Computed values

Crystal, Space group, Method, Result
Br2 Cs2 I4 Ta1, C2/m, r²SCAN+rVV10, Cs-site V_zz -1.45 ×10²¹ V/m²; EFG asymmetry parameter η at the Cs site 0.04; magnitude of e²qQ/h at the Cs site 0.121 MHz; frequency of the uppermost Cs NQR line 0.026 MHz; Ta-site V_zz 9.53 ×10²¹ V/m²; EFG asymmetry parameter η at the Ta site 0.06
Sc2AgGa2, P4/mbm, r2SCAN, Sc-site V_zz -2.82 ×10²¹ V/m²; EFG asymmetry parameter η at the Sc site 0.23; magnitude of e²qQ/h at the Sc site 15.0 MHz; frequency of the uppermost Sc NQR line 3.20 MHz; Ag-site V_zz 3.42 ×10²¹ V/m²; EFG asymmetry parameter η at the Ag site 0.00
intermetallic SrYZn2, P4/mmm, r2SCAN, Sr-site V_zz 5.83 ×10²¹ V/m²; EFG asymmetry parameter η at the Sr site 0.00; magnitude of e²qQ/h at the Sr site 43.0 MHz; frequency of the uppermost Sr NQR line 7.16 MHz; Y-site V_zz -2.15 ×10²¹ V/m²; EFG asymmetry parameter η at the Y site 0.00
francium molybdenum iodide (Fr2MoI6), Fm-3m, r²SCAN+U+rVV10, Fr-site V_zz 0.01 ×10²¹ V/m²; I-site V_zz 23.6 ×10²¹ V/m²; EFG asymmetry parameter η at the I site 0.00; magnitude of e²qQ/h at the I site 393 MHz; frequency of the uppermost I NQR line 118 MHz
calcium gallium silicide (Ca4GaSi3), Pmm2, r2SCAN, Ga-site V_zz -2.23 ×10²¹ V/m²; EFG asymmetry parameter η at the Ga site 0.01; magnitude of e²qQ/h at the Ga site 9.23 MHz; frequency of the uppermost Ga NQR line 4.61 MHz
Gd1 O16 P4 Y3, Cm, r2SCAN, Gd-site V_zz -5.43 ×10²¹ V/m²; EFG asymmetry parameter η at the Gd site 0.29; magnitude of e²qQ/h at the Gd site 167 MHz; frequency of the uppermost Gd NQR line 84.5 MHz
intermetallic Ni5Cu, Amm2, r2SCAN, Cu-site V_zz 0.40 ×10²¹ V/m²; EFG asymmetry parameter η at the Cu site 0.99; magnitude of e²qQ/h at the Cu site 2.15 MHz; frequency of the uppermost Cu NQR line 1.24 MHz
Ag1 At6 Cs2 In1, Fm-3m, r²SCAN+rVV10, Cs-site V_zz 0.00 ×10²¹ V/m²; Ag-site V_zz 0.00 ×10²¹ V/m²; In-site V_zz 0.00 ×10²¹ V/m²; At-site V_zz 113 ×10²¹ V/m²; EFG asymmetry parameter η at the At site 0.00